Computed values

crystal  symmetry  system  method  remark  result
NpH2 (neptunium dihydride)  Fm-3m  Zr substituting for Np, substituted fraction x = 1/8  PBEsol  not the ground state  energy of substitution -1.92 eV
Cs2UO4 (cesium uranate)  I4/mmm  (100) surface plane, film 10.9 angstroms in thickness  PBEsol+U  -  electron affinity (EA) 1.67 eV
GeO2 (germanium dioxide)  C2/m  (001) surface plane, film 15.1 angstroms in thickness  PBEsol  -  electron affinity (EA) 5.87 eV
In2Ga5Sb7  P1  -  HSE06  -  calculated largest energy gap near the Fermi level 0.673 eV; calculated energy separation between the highest filled and lowest empty states 0.673 eV